bare TiN(100), reaction toluidine → C7H8N* + H* (by C-H scission, with the H going to the surface's N; toluidine = p-toluidine), 1.16 nm² cell / r²SCAN+rVV10 / Bader charge of the reacting Ti atom at the transition state: 1.86 e / Bader charge of the reacting N atom at the transition state: -1.74 e / Bader charge of the reacting C atom at the transition state: -0.29 e / Bader charge of the reacting H atom at the transition state: 0.32 e
clean TiSi2(001) with the C54 structure, reaction BuPO3H2 → C4H10O3P* + H* (by C-H scission; BuPO3H2 = butylphosphonic acid), 1.57 nm² supercell / r²SCAN+rVV10 (remark: other bonds change too; the slab has a lower form) / Bader charge of the reacting Ti atom at the transition state: 1.38 e / Bader charge of the reacting Si atom at the transition state: -0.27 e / Bader charge of the reacting C atom at the transition state: -0.32 e / Bader charge of the reacting H atom at the transition state: -0.29 e